DFT (PBEsol) run on rhombohedral CdO₃Sn finished: calculated band gap = 1.04 eV; vs observed: band gap 3.07 eV (ilmenite)
HSE06 hybrid DFT run on Cr₂Si₃Y₂ (C2/m) finished: calculated band gap = 0.00 eV